Ba7SrPb2Te10 [Amm2] | HSE12s (remark: doubtful: it includes the strain energy of another functional's geometry) | mixing energy relative to Sr4PbTe5 and Ba4PbTe5 in the I4/mmm structure: 6.282 meV per atom